First-principles data

transition-state theory on ωB97M-V//r²SCAN+rVV10 run on methylated a-SiO2 representing SiOCH, with surface densities of 2.8 nm⁻² for Si-CH3 and 1.4 nm⁻² for OH, reaction OH* + benzotriazole → C6H4N3* + H2O, 1.45 nm² cell, gas at 10 Pa (remark: r2SCAN+rVV10 missed its lab check on sticking probabilities; one patch of a glass that a learned potential made; the slab may have a lower form) finished: log10 of the net rate per site in s⁻¹, ignoring competing reactions (150 °C) = -8.9, log10 of the net rate per site in s⁻¹, ignoring competing reactions (250 °C) = -7.6, log10 of the net rate per site in s⁻¹, ignoring competing reactions (350 °C) = -6.7, log10 of the net rate per site in s⁻¹, ignoring competing reactions (450 °C) = -6.0